Simulation summary

HSE06 predicts that monoclinic Li2Ga2Se3S [C2, monoclinic] has an average bond length from S to its 4 closest atoms of 2.369 Å and an average bond length from Se to its 4 closest atoms of 2.479 Å.